VNi$_{3}$Se$_{4}$ in P$\bar{4}$2m was studied in PET-OMat-S (machine-learned potential), where its energy difference ΔE with respect to the P$\bar{4}$3m ordered configuration equals 121.0 meV per atom. Within DFT-r2SCAN, Au$_{3}$NbTe$_{4}$ in P$\bar{4}$2m is found to have an energy difference ΔE with respect to the P$\bar{4}$3m ordered configuration of 184.9 meV per atom. Within SevenNet-l3i5 (machine-learned potential), Ag$_{3}$VSe$_{4}$ in P$\bar{4}$2m is found to have an energy difference ΔE with respect to the P$\bar{4}$3m ordered configuration of 66.72 meV per atom. CrAg3Te4 in P-42m was studied in PET-OMat-S (machine-learned potential), where its energy difference ΔE with respect to the P$\bar{4}$3m ordered configuration equals 16.65 meV per atom. Within DFT-HSE06, Hg$_{3}$ZnS$_{4}$ in P$\bar{4}$3m (P$\bar{4}$2m ordering) is found to have an energy difference ΔE with respect to the P$\bar{4}$3m ordered configuration of 0.000 meV per atom. Within DFT (LDA), NaAg$_{3}$HfS$_{4}$ in Ima2 (remark: doubtful: it includes the strain energy of another functional's geometry) is found to have an energy difference ΔE with respect to the P$\bar{4}$3m ordered configuration of 97.45 meV per atom.